DFT results

r2SCAN with semicore states gives a Ga atom (bonded to 4 O at 1.83 to 1.88 Å) in amorphous form of InGaZnO4 (defect-free, melt-quenched sample 4) (remark: such values missed their lab check; a learned potential made the glass) a C_Q(⁷¹Ga) of 16.8 MHz.

LAK on r2SCAN geometries predicts that a Ga atom (bonded to 4 O; 3.95 Å from the defect) at interstitial H (charge -1; as a hydroxyl; nearest metals Zn at 2.6 Å, In at 2.6 Å, In at 2.7 Å, Ga at 3.0 Å and Ga at 3.1 Å) in amorphous multicomponent oxide with In, Ga and Zn cations in a mole ratio of 1:3:2 (remark: such values missed their lab check; a learned potential made the glass; metals trap two of the electrons, and in HSE06 such forms are almost never as stable as charge +1) has a C_Q(⁷¹Ga) of -23.7 MHz.

DFT (r2SCAN) gives a Ga atom (bonded to 4 O at 1.81 to 1.87 Å) in amorphous In-Ga-Zn oxide (In:Ga:Zn = 2:3:1) (defect-free, quenched sample 2) (remark: such values missed their lab check; a learned potential made the glass) a C_Q(⁷¹Ga) of 13.3 MHz and an EFG tensor asymmetry of 0.47.

LAK on r2SCAN geometries gives a Ga atom (bonded to 4 O at 1.87 to 1.90 Å) in amorphous In-Ga-Zn oxide (In:Ga:Zn = 2:2:1) (defect-free, quenched sample 2) (remark: such values missed their lab check; a learned potential made the glass) a C_Q(⁷¹Ga) of -16.7 MHz.

LAK on r2SCAN geometries predicts that a Ga atom (bonded to 4 O; 3.58 Å from the defect) at interstitial H (charge +1; as a hydroxyl; nearest metals Ga at 2.4 Å, Ga at 2.5 Å, Ga at 2.6 Å, Ga at 2.7 Å and Ga at 3.2 Å) in amorphous Ga2O3 (remark: such values missed their lab check; a learned potential made the glass; the sign means little, as η is near 1) has a C_Q(⁷¹Ga) of -16.9 MHz.

r2SCAN with semicore states predicts that a Ga atom (bonded to 4 O at 1.83 to 1.90 Å) (the higher in coupling of 2 such) in amorphous In-Ga oxide (In:Ga = 1:1) (defect-free, quenched sample 3) (remark: such values missed their lab check; a learned potential made the glass) has a C_Q(⁷¹Ga) of 18.6 MHz.